Simulation summary

According to PET-OMat-S (machine-learned potential), La₃PdAl₃Si₂ (space group P-62m, No. 189) (remark: without LO-TO splitting) has an ω_max(Γ) of 272 cm^-1.
According to DFT (r2SCAN), NiAs-type magnesium telluride (-1.5% biaxial strain in the (11-20) plane) (remark: without LO-TO splitting) has an ω_max(Γ) of 316 cm^-1.
At the DFT-PBEsol level, V₂CO (space group I4₁/amd, No. 141) (remark: without LO-TO splitting) shows an ω_max(Γ) of 725 cm^-1.
At the DFT-PBEsol level, CuGa₃P₂Te₂ (space group P-4m2, No. 115) (on the lattice of CuGa3P2Se2) (remark: without LO-TO splitting) shows an ω_max(Γ) of 388 cm^-1.
At the DFT (r2SCAN) level, Cs2TlCl3 (space group Immm) (-1.5% biaxial strain in the (001) plane) (remark: without LO-TO splitting) shows an ω_max(Γ) of 138 cm^-1.
According to DFT-PBEsol, CdHg₄Se₃Te₂ (space group Imm2, No. 44) (-0.8% biaxial strain in the (001) plane) (remark: without LO-TO splitting) has an ω_max(Γ) of 170 cm^-1.
At the DFT-PBEsol level, GdBr2I (space group Cmcm) (remark: without LO-TO splitting) shows an ω_max(Γ) of 166 cm^-1.
At the DFT-PBEsol level, BeHgZn₂S₄ (space group I-42m, No. 121) (remark: without LO-TO splitting) shows an ω_max(Γ) of 550 cm^-1.
At the DFT (r2SCAN) level, Ga₅P₂Sb₃ (space group Imm2, No. 44) (remark: without LO-TO splitting) shows an ω_max(Γ) of 358 cm^-1.
At the DFT-PBEsol level, AgZr6Al (space group P4/mmm) (remark: without LO-TO splitting) shows an ω_max(Γ) of 257 cm^-1.
According to PET-OMAD-S (machine-learned potential), Cd₃In (space group Pm-3m, No. 221) (remark: without LO-TO splitting) has an ω_max(Γ) of 119 cm^-1.
According to DFT-PBEsol, MoMnFeAl (space group P4mm, No. 99) (+3.6% biaxial strain in the (100) plane, other dimensions held) (remark: without LO-TO splitting) has an ω_max(Γ) of 328 cm^-1.
At the hybrid DFT (HSE06) level, InB₃P₂As₂ (space group Amm2, No. 38) (remark: without LO-TO splitting) shows an ω_max(Γ) of 721 cm^-1.
At the DFT-PBEsol level, HfMoGe (space group Pnma, No. 62) (remark: without LO-TO splitting) shows an ω_max(Γ) of 311 cm^-1.
At the DFT (r2SCAN) level, full-Heusler VRu₂Si (at 5 GPa) (remark: not the ground state; without LO-TO splitting) shows an ω_max(Γ) of 312 cm^-1.
According to PET-OMat-S (machine-learned potential), Zr₄InGeN₂ (space group P-6m2, No. 187) (remark: without LO-TO splitting) has an ω_max(Γ) of 494 cm^-1.